Simulation summary

PBEsol run on Cd6TeS5 (space group #157) finished: effective mass of electrons = 0.10 m_0
r2SCAN run on potassium copper fluoride KCuF6 (space group #148) (remark: doubtful) finished: effective mass of electrons = 6.03 m_0
r2SCAN+D3(BJ)-ATM run on Hf4ZrSSe9 (space group #156) finished: effective mass of electrons = 0.68 m_0
rVV10 run on C16H11N3 (space group #2), at 4 GPa (remark: doubtful: the cell isn't fully relaxed) finished: effective mass of electrons = 3.57 m_0
GFN1-xTB (tight binding) run on hexagonal boron nitride, (0001) biaxial strain, ε = -4.5% finished: effective mass of electrons = 0.69 m_0
rev-vdW-DF2 run on InGa7Se5S3 (space group P3m1), -4.5% biaxial strain in the (0001) plane finished: effective mass of electrons = 0.57 m_0
OFR2 run on InSbSSe2 (space group P3m1), -1% uniaxial strain along [11-20] finished: effective mass of electrons = 0.17 m_0
HSE06+D3 run on rhombohedral selenium (space group #148), at 1.5 GPa finished: effective mass of electrons = 0.39 m_0
vdW-DF2 run on Zr2SnS2Se4 (space group P3m1) finished: effective mass of electrons = 0.48 m_0
PBEsol run on lead tin titanium oxide Pb2SnTi3O9 (space group #123), at 4 GPa (remark: doubtful) finished: effective mass of electrons = 0.61 m_0
mBJ run on Be4Mg2SeTe5 (space group #8) (remark: doubtful) finished: effective mass of electrons = 0.44 m_0
PBEsol+D3 run on lead calcium tin oxide PbCaSn2O6 (space group #123) finished: effective mass of electrons = 0.25 m_0